Calculated properties

Crystal	Symmetry	Method	Result	lab value
SrSiF6	R-3	r2SCAN	mass per unit volume 4.11 g/cm³; energy relative to competing phases -106 meV/atom; cohesive energy 5.28 eV per atom	-
Cs2ScInSe4	Fddd	PBE	mass per unit volume 3.85 g/cm³; energy relative to competing phases 10 meV/atom; cohesive energy 3.53 eV per atom	-
Li2FeGeO4	I212121	r²SCAN+U	mass per unit volume 3.70 g/cm³; energy relative to competing phases 25 meV/atom	-
GdXeBr3	I4132	r²SCAN+rVV10	mass per unit volume 4.45 g/cm³; energy relative to competing phases 26 meV/atom; cohesive energy 3.45 eV per atom	-
LuAgTe2	No. 156	r²SCAN+rVV10	mass per unit volume 7.31 g/cm³; energy relative to competing phases 39 meV/atom; cohesive energy 4.13 eV per atom	density 8.06 g/cm³ (trigonal, CuScS2 type, X-ray)
CePtSb	No. 186	r2SCAN	mass per unit volume 10.25 g/cm³; energy relative to competing phases -67 meV/atom; cohesive energy 5.33 eV per atom; DOS(EF) 0.23 per eV per atom	-
Co3Ni	No. 194	PBEsol	mass per unit volume 9.43 g/cm³; DOS(EF) 0.62 per eV per atom	-
La2O(CN2)2	No. 15	r²SCAN+rVV10	mass per unit volume 5.03 g/cm³; energy relative to competing phases 52 meV/atom; cohesive energy 6.57 eV per atom	-